We ran r2SCAN on SrZn2InSi in I4mm, no. 107 and found that its formation energy is -0.33 eV/atom.

When Sr2ZnCdO2Se2 in Cm, no. 8 is calculated with r2SCAN+D3(BJ) (remark: doubtful: it includes the strain energy of another functional's geometry), the formation energy is -1.93 eV/atom.

When Li2TiF6 in P-31m, no. 162 is calculated with RPA@r2SCAN, the formation energy is -3.36 eV/atom.

We ran AM05 on TaWRu6 in P4/mmm and found that its formation energy is -0.09 eV/atom.